First-principles data

| formula | symmetry | method | result |
|---|---|---|---|
| praseodymium rhodium arsenide PrRhAs | I4<sub>1</sub>md | PBEsol | mean linear thermal expansion at 300 K in the full quasi-harmonic approximation by PBEsol 9.3 10⁻⁶/K |
| lutetium iron boride LuFe<sub>2</sub>B<sub>6</sub> | Immm | PBEsol | mean linear thermal expansion at 300 K in the full quasi-harmonic approximation by PBEsol 6.4 10⁻⁶/K; share of the other modes' expansion at 300 K that stiffening modes cancel, by PBEsol 0.0 % |
| magnesium hafnium hydride MgHfH<sub>4</sub> | R-3m | PBEsol, fully quasi-harmonic | mean linear thermal expansion at 300 K in the full quasi-harmonic approximation by PBEsol 11.1 10⁻⁶/K |
| AgZn<sub>3</sub> intermetallic | P6<sub>3</sub>/mmc | PBEsol, fully quasi-harmonic | mean linear thermal expansion at 300 K in the full quasi-harmonic approximation by PBEsol 26.7 10⁻⁶/K |
| ScB2C2 | Pbam | PBEsol | mean linear thermal expansion at 300 K in the full quasi-harmonic approximation by PBEsol 5.5 10⁻⁶/K; share of the other modes' expansion at 300 K that stiffening modes cancel, by PBEsol 0.0 % |
| tungsten palladium phosphide WPdP<sub>8</sub> | P-31c | PBEsol | mean linear thermal expansion at 300 K in the full quasi-harmonic approximation by PBEsol 6.8 10⁻⁶/K; share of the other modes' expansion at 300 K that stiffening modes cancel, by PBEsol 0.0 % |
| Zr3Nb2Sn3B | P63/mcm | PBEsol | mean linear thermal expansion at 300 K in the full quasi-harmonic approximation by PBEsol 7.5 10⁻⁶/K; share of the other modes' expansion at 300 K that stiffening modes cancel, by PBEsol 0.0 % |
| TmTl<sub>7</sub> intermetallic | Fm-3m | PBEsol, fully quasi-harmonic | mean linear thermal expansion at 300 K in the full quasi-harmonic approximation by PBEsol 31.6 10⁻⁶/K |
| scandium nickel carbide ScNiC<sub>2</sub> | P4/nmm | PBEsol, fully quasi-harmonic | mean linear thermal expansion at 300 K in the full quasi-harmonic approximation by PBEsol 9.4 10⁻⁶/K |
| iridium zinc germanide Ir<sub>3</sub>Zn<sub>2</sub>Ge | P-3m1 | PBEsol | mean linear thermal expansion at 300 K in the full quasi-harmonic approximation by PBEsol 10.6 10⁻⁶/K; share of the positive part of the expansion at 300 K that modes with a negative Grüneisen parameter cancel, by PBEsol 0.0 % |
| CsCl-type TmCd | Pm-3m | PBEsol | mean linear thermal expansion at 300 K in the full quasi-harmonic approximation by PBEsol 12.5 10⁻⁶/K; share of the other modes' expansion at 300 K that stiffening modes cancel, by PBEsol 1 %; absolute value of the change of pressure for each kelvin at fixed volume and 300 K by PBEsol 2.38 MPa/K |
| strontium palladium platinum phosphide Sr<sub>2</sub>Pd<sub>2</sub>Pt<sub>2</sub>P<sub>3</sub> | I-4m2 | PBEsol, fully quasi-harmonic | mean linear thermal expansion at 300 K in the full quasi-harmonic approximation by PBEsol 10.2 10⁻⁶/K |